Calculated properties

r²SCAN predicts that Li_Au in Au₂Mg₂Ba (space group I4/mmm) (1 out of 10) has a ΔE_sub of 1.60 eV.